crystal, system, method, remark, "Bader charge of Al (with the core hole, counting its charge) [e]", adsorbate's gain of Bader electrons with the core hole (which overstates the charge transfer)
hydroxylated hexagonal La2O3(0001) (10.0 OH/nm²), "Al atom (in CH4AlO; bonded to O and C, and to 2 O of the surface) of the adsorbed product of the step O-AlMe2* + H2O → O-AlMe(OH)* + CH4 (earlier: AlMe3 monomer binds at O-H and loses Me as CH4), coverage 0.83 per nm²", r2SCAN on r2SCAN+rVV10 geometries, "one of several forms of this termination; the surface is metastable, as it has a lower form; the product may have lower forms; a little less sure, as it converged slowly", 2.74, 0.31